At the r²SCAN+rVV10 level, a shorted metal-ferroelectric-metal structure of Pca2_1 Hf₀.₅Zr₀.₅O₂(001) with O-terminated IrO₂(100) as top and bottom electrodes (8 cation planes thick, ordered alloy, rutile IrO2 strained to fit the film, abrupt single-domain model, polarization counted from cubic fluorite, with 1/2 O added for each outermost cation at its top interface, polarized toward the top interface, reached by spontaneous reversal from the opposite polarity, at the interface that the polarization points toward) (remark: not checked against measurements; the film reconstructed here) shows an areal density of Hf(film)–O(electrode) contacts of 3.8 per nm², a d_min(Hf_film–O_electrode) of 2.07 Å, an average length of interfacial contacts between Hf atoms of the film and O atoms of the electrode of 2.34 Å, an areal density of Zr(film)–O(electrode) contacts of 3.8 per nm², a d_min(Zr_film–O_electrode) of 2.18 Å and an average length of interfacial contacts between Zr atoms of the film and O atoms of the electrode of 2.26 Å.